Simulation summary

LAK on r2SCAN geometries gives SnO2 (P42/mnm) with Nb on 4.17% of the Sn sites (1.1×10²¹ cm⁻³) (periodic array of neutral dopants, at the undoped r2SCAN lattice, no spin-orbit coupling) (remark: not checked against measurements; dopant states pin the Fermi level, so the carrier count is an estimate) a M_rms·V_cell for dopant scattering of electrons (q = 0.65 Å⁻¹, states 1.50 eV from Ec) of 63 eV Å³.

r²SCAN predicts that yttrium-doped In₂O₃ (Ia-3) containing 9.5×10²⁰ cm⁻³ of substitutional Y_In (3.12% of that sublattice) (neutral impurity under periodic boundary conditions, site surrounded by 6 O, site-symmetry group 2, cell held at the undoped r2SCAN lattice, without spin-orbit coupling) (remark: not checked against measurements; another form is close in energy, and other methods may prefer it) has a M_rms·V_cell for dopant scattering of electrons (q = 0.62 Å⁻¹, states 1.21 eV from Ec) of 49 eV Å³.

r²SCAN predicts that Si (Fd-3m) with Ge on 1.85% of the Si sites (9.2×10²⁰ cm⁻³) (periodic array of neutral dopants, at the undoped r2SCAN lattice, no spin-orbit coupling) (remark: not checked against measurements) has a M_rms·V_cell for dopant scattering of electrons (q = 1.09 Å⁻¹, states 0.14 eV from Ec) of 10 eV Å³.

HSE06 on r2SCAN geometries predicts that Ge:As (Fd-3m, 3.12 at.% substitutional, N_As = 1.4×10²¹ cm⁻³) (neutral dopants in a periodic supercell, undoped r2SCAN lattice parameters, without SOC, CBM taken at L) (remark: not checked against measurements) has a M_rms·V_cell for dopant scattering of electrons (q = 1.11 Å⁻¹, states 0.03 eV from Ec) of 64 eV Å³.

LAK on r2SCAN geometries gives ZnO (P63mc) with Sr on 2.78% of the Zn sites (1.2×10²¹ cm⁻³) (periodic array of neutral dopants, at the undoped r2SCAN lattice, no spin-orbit coupling) (remark: not checked against measurements) a M_rms·V_cell for dopant scattering of electrons (q = 0.60 Å⁻¹, states 1.05 eV from Ec) of 56 eV Å³.

LAK on r2SCAN geometries gives ZnO (P63mc) with Zr on 1.39% of the Zn sites (5.9×10²⁰ cm⁻³) (periodic array of neutral dopants, at the undoped r2SCAN lattice, no spin-orbit coupling) (remark: not checked against measurements) a M_rms·V_cell for dopant scattering of electrons (q = 0.40 Å⁻¹, states 0.54 eV from Ec) of 74 eV Å³.

TASK on r2SCAN geometries gives InAs (F-43m) at a substitutional Te doping level of 2.8×10²⁰ cm⁻³ (As-site dopant fraction x = 1.56%) (periodically arranged neutral impurities, cell dimensions from r2SCAN+rVV10 for the undoped crystal, no spin-orbit interaction) (remark: not checked against measurements) a M_rms·V_cell for dopant scattering of electrons (q = 0.45 Å⁻¹, states 1.25 eV from Ec) of 40 eV Å³.

HSE06 on r2SCAN geometries gives Ge-doped Si (Fd-3m, 7.7×10²⁰ cm⁻³, 1.56 at.% substitutional Ge) (periodic neutral impurities, r2SCAN lattice of the undoped host, spin-orbit coupling neglected) (remark: not checked against measurements) a M_rms·V_cell for dopant scattering of electrons (q = 0.58 Å⁻¹, states 0.04 eV from Ec) of 11 eV Å³.

LAK on r2SCAN geometries gives Ti-doped SnO₂ (P42/mnm, 6.25% of Sn sites substituted, 1.7×10²¹ cm⁻³) (periodic neutral impurities, r2SCAN lattice of the undoped host, spin-orbit coupling neglected) (remark: not checked against measurements) a M_rms·V_cell for dopant scattering of electrons (q = 0.82 Å⁻¹, states 1.90 eV from Ec) of 69 eV Å³.

LAK on r2SCAN geometries predicts that N-doped 3C-SiC (F-43m) with 3.12% of the C sites substituted (1.5×10²¹ cm⁻³) (periodic neutral impurities, r2SCAN lattice of the undoped host, spin-orbit coupling neglected) (remark: not checked against measurements) has a M_rms·V_cell for dopant scattering of electrons (q = 1.44 Å⁻¹, states 0.00 eV from Ec) of 41 eV Å³.

r²SCAN predicts that GaN:O (P6₃mc) with [O] = 6.1×10²⁰ cm⁻³ (1.39% of N sites) (periodic neutral impurities, r2SCAN lattice of the undoped host, spin-orbit coupling neglected) (remark: not checked against measurements) has a M_rms·V_cell for dopant scattering of electrons (q = 0.40 Å⁻¹, states 0.65 eV from Ec) of 150 eV Å³.

r²SCAN predicts that Si3Ge (P-4m2) with As on 6.25% of the Ge sites (7.5×10²⁰ cm⁻³) (ordered alloy, periodic array of neutral dopants, at the undoped r2SCAN lattice, no spin-orbit coupling) (remark: not checked against measurements) has a M_rms·V_cell for dopant scattering of electrons (q = 0.57 Å⁻¹, states 0.21 eV from Ec) of 21 eV Å³.

LAK on r2SCAN geometries predicts that In2O3 (Ia-3) with Sn on 1.56% of the In sites (4.8×10²⁰ cm⁻³) (periodic array of neutral dopants, site beside 6 O, at the undoped r2SCAN lattice, site symmetry -3, no spin-orbit coupling) (remark: not checked against measurements; another form is close in energy, and other methods may prefer it) has a M_rms·V_cell for dopant scattering of electrons (q = 0.54 Å⁻¹, states 0.99 eV from Ec) of 47 eV Å³.

HSE06 on r2SCAN geometries gives InP (F-43m) at a substitutional Te doping level of 6.1×10²⁰ cm⁻³ (P-site dopant fraction x = 3.12%) (periodically arranged neutral impurities, cell dimensions from r2SCAN+rVV10 for the undoped crystal, no spin-orbit interaction) (remark: not checked against measurements) a M_rms·V_cell for dopant scattering of electrons (q = 0.93 Å⁻¹, states 0.90 eV from Ec) of 60 eV Å³.

LAK on r2SCAN geometries predicts that InP (F-43m) with Bi on 6.25% of the P sites (1.2×10²¹ cm⁻³) (periodic array of neutral dopants, at the undoped r2SCAN+rVV10 lattice, no spin-orbit coupling) (remark: not checked against measurements) has a M_rms·V_cell for dopant scattering of electrons (q = 1.07 Å⁻¹, states 0.81 eV from Ec) of 23 eV Å³.

r²SCAN gives InAs (F-43m) at a substitutional Te doping level of 5.6×10²⁰ cm⁻³ (As-site dopant fraction x = 3.12%) (periodically arranged neutral impurities, cell dimensions from r2SCAN+rVV10 for the undoped crystal, no spin-orbit interaction) (remark: not checked against measurements) a M_rms·V_cell for dopant scattering of electrons (q = 0.90 Å⁻¹, states 1.27 eV from Ec) of 46 eV Å³.

TASK on r2SCAN geometries gives SiGe (F-43m) at a substitutional Sb doping level of 2.2×10²⁰ cm⁻³ (Si-site dopant fraction x = 0.926%) (ordered alloy, periodically repeated neutral dopants, lattice constants fixed at the undoped r2SCAN values, no SOC) (remark: not checked against measurements) a M_rms·V_cell for dopant scattering of electrons (q = 0.38 Å⁻¹, states 0.00 eV from Ec) of 12 eV Å³.

r²SCAN predicts that 3C-SiC (F-43m) with Sb on 3.7% of the Si sites (1.8×10²¹ cm⁻³) (periodic array of neutral dopants, at the undoped r2SCAN lattice, no spin-orbit coupling) (remark: not checked against measurements) has a M_rms·V_cell for dopant scattering of electrons (q = 0.96 Å⁻¹, states 0.89 eV from Ec) of 4 eV Å³.

HSE06 on r2SCAN geometries gives In2O3 (Ia-3) with Si on 3.12% of the In sites (9.5×10²⁰ cm⁻³) (periodic array of neutral dopants, site beside 6 O, at the undoped r2SCAN lattice, site symmetry -3, no spin-orbit coupling) (remark: not checked against measurements; another form is close in energy, and other methods may prefer it) a M_rms·V_cell for dopant scattering of electrons (q = 0.62 Å⁻¹, states 1.21 eV from Ec) of 14 eV Å³.

r²SCAN predicts that SiGe (F-43m) at a substitutional Sn doping level of 3.7×10²⁰ cm⁻³ (Ge-site dopant fraction x = 1.56%) (ordered alloy, periodically repeated neutral dopants, lattice constants fixed at the undoped r2SCAN values, no SOC) (remark: not checked against measurements) has a M_rms·V_cell for dopant scattering of electrons (q = 0.57 Å⁻¹, states 0.04 eV from Ec) of 12 eV Å³.

LAK on r2SCAN geometries gives InAs (F-43m) at a substitutional Se doping level of 6.6×10²⁰ cm⁻³ (As-site dopant fraction x = 3.7%) (periodically arranged neutral impurities, cell dimensions from r2SCAN+rVV10 for the undoped crystal, no spin-orbit interaction) (remark: not checked against measurements) a M_rms·V_cell for dopant scattering of electrons (q = 0.60 Å⁻¹, states 1.21 eV from Ec) of 86 eV Å³.

TASK on r2SCAN geometries gives 1.3×10²¹ cm⁻³ P-doped SiC (polytype 4H, P63mc, Si-site dopant fraction 2.78%) (neutral impurity under periodic boundary conditions, cubic-like (k) site surrounded by 4 C, site-symmetry group 3m, cell held at the undoped r2SCAN lattice, without spin-orbit coupling) (remark: not checked against measurements; another form is close in energy, and other methods may prefer it) a M_rms·V_cell for dopant scattering of electrons (q = 0.79 Å⁻¹, states 0.40 eV from Ec) of 26 eV Å³.

HSE06 on r2SCAN geometries predicts that F-43m InAs with [Ge_In] = 1.1×10²¹ cm⁻³ (6.25% of In sites) (periodically arranged neutral impurities, cell dimensions from r2SCAN+rVV10 for the undoped crystal, no spin-orbit interaction) (remark: not checked against measurements) has a M_rms·V_cell for dopant scattering of electrons (q = 1.03 Å⁻¹, states 1.19 eV from Ec) of 130 eV Å³.

TASK on r2SCAN geometries predicts that cubic SiC (3C, F-43m) doped with 4.5×10²⁰ cm⁻³ Bi (0.926% of the C sites) (periodic neutral impurities, r2SCAN lattice of the undoped host, spin-orbit coupling neglected) (remark: not checked against measurements) has a M_rms·V_cell for dopant scattering of electrons (q = 1.44 Å⁻¹, states 0.00 eV from Ec) of 220 eV Å³.